Computed values

polar orthorhombic (Pca21) ZrO2 with Si on 6.25% of the cation sites and uncompensated vacancies on 3.12% of the O sites, stress-free, one quasi-random Zr30Si2O62 cell, single domain, axis 1 the long one and 3 along the polarization as counted from fluorite by r2SCAN+rVV10 (remark: not checked against measurements) => e33 -1.32 C m⁻², e31 -1.13 C m⁻², e32 -1.15 C m⁻², e15 -0.11 C m⁻², e24 0.73 C m⁻²
polar orthorhombic Hf0.5Zr0.5O2 (space group 29) with cation-site Al at 6.25% and compensating O vacancies on 1.56% of the O sublattice, (001) thin film under -2% epitaxial strain, equal biaxial, one Hf15Zr15Al2O63 SQS supercell, single-domain, Cartesian 1 along the longest lattice vector of the polar cell, 3 along +P with fluorite as the zero of polarization by r2SCAN (remark: not checked against measurements) => e33 -0.67 C m⁻², e31 -1.19 C m⁻², e32 -1.57 C m⁻², e15 -0.20 C m⁻², e24 0.99 C m⁻²
polar orthorhombic Hf0.5Zr0.5O2 (space group 29) with cation-site Y at 6.25% and compensating O vacancies on 1.56% of the O sublattice, cell and ions relaxed to zero stress, single Hf15Zr15Y2O63 SQS cell, single-domain state, 1 along the long axis, 3 along P measured from the fluorite phase by LDA (remark: not checked against measurements) => e33 -1.52 C m⁻², e31 -0.89 C m⁻², e32 -1.46 C m⁻², e15 -0.10 C m⁻², e24 0.72 C m⁻²
wurtzite Al0.83Sc0.17N with Y on 8.33% of the cation sites, stress-free, one quasi-random Al36Sc8Y4N48 cell, single domain by r2SCAN+rVV10 (remark: not checked against measurements) => e33 2.16 C m⁻², e31 -0.73 C m⁻², e15 -0.32 C m⁻², effective e31 of a clamped film -1.82 C m⁻²
HfO2 in the polar orthorhombic Pca2_1 structure with Al replacing 12.5% and Ce replacing 6.25% of the cations, charge-balanced by vacancies on 3.12% of the O sites, cell and ions relaxed to zero stress, single Hf26Al4Ce2O62 SQS cell, single-domain state, 1 along the long axis, 3 along P measured from the fluorite phase by r2SCAN+rVV10 (remark: not checked against measurements) => e33 -2.41 C m⁻², e31 -1.53 C m⁻², e32 -1.77 C m⁻², e15 -0.07 C m⁻², e24 0.63 C m⁻²
tellurium-doped Hf0.5Zr0.5O2 in the polar Pca2_1 phase, Te on 6.25% of cation sites, cell and ions relaxed to zero stress, single Hf15Zr15Te2O64 SQS cell, single-domain state, 1 along the long axis, 3 along P measured from the fluorite phase by r2SCAN+rVV10 (remark: not checked against measurements) => e33 -1.11 C m⁻², e31 -1.59 C m⁻², e32 -1.32 C m⁻², e15 -0.27 C m⁻², e24 0.67 C m⁻²
AlN in the wurtzite structure with 25% Mg and 25% Hf cation substitution and with doped and dopant-free cation planes alternating along c, no applied stress or strain, Al24Mg12Hf12N48 cell, mono-domain by LDA (remark: not checked against measurements) => e33 2.32 C m⁻², e31 -0.59 C m⁻², e15 -0.37 C m⁻², effective e31 of a clamped film -2.18 C m⁻²
wurtzite AlN with Ga on 8.33% of the cation sites, stress-free, one quasi-random Al44Ga4N48 cell, single domain by HSE06 (remark: not checked against measurements) => e33 1.44 C m⁻², e31 -0.59 C m⁻², e15 -0.33 C m⁻², effective e31 of a clamped film -0.99 C m⁻²
wurtzite-type Al0.75Sc0.25N with lanthanum substituted on 8.33% of the cation sites, (0001) film, biaxial strain ε = -1%, one Al32Sc12La4N48 quasirandom cell, no domain walls by r2SCAN+rVV10 (remark: not checked against measurements) => e33 2.08 C m⁻², e31 -0.68 C m⁻², e15 -0.52 C m⁻², effective e31 of a clamped film -1.67 C m⁻²
polar orthorhombic (Pca21) HfO2 with uncompensated vacancies on 3.12% of the O sites, (111) film at 0% biaxial strain, Hf32O62 cell, single domain, axis 1 the long one and 3 along the polarization as counted from fluorite by PBEsol (remark: not checked against measurements) => e33 -1.59 C m⁻², e31 -1.36 C m⁻², e32 -1.37 C m⁻², e15 -0.18 C m⁻², e24 0.70 C m⁻²
Zn and Zr co-doped wurtzite GaN (4.17% and 4.17% of cation sites, respectively), stress-free, Ga44Zn2Zr2N48 SQS supercell, one configuration, monodomain by HSE06 (remark: not checked against measurements) => e33 0.89 C m⁻², e31 -0.43 C m⁻², e15 -0.29 C m⁻², effective e31 of a clamped film -0.68 C m⁻²
polar orthorhombic (Pca21) ZrO2 with Ba on 3.12% of the cation sites and Ta on 6.25% of the cation sites, stress-free, one quasi-random Zr29Ta2BaO64 cell, single domain, axis 1 the long one and 3 along the polarization as counted from fluorite by PBEsol (remark: not checked against measurements) => e33 -1.64 C m⁻², e31 -1.87 C m⁻², e32 -1.81 C m⁻², e15 -0.23 C m⁻², e24 0.85 C m⁻²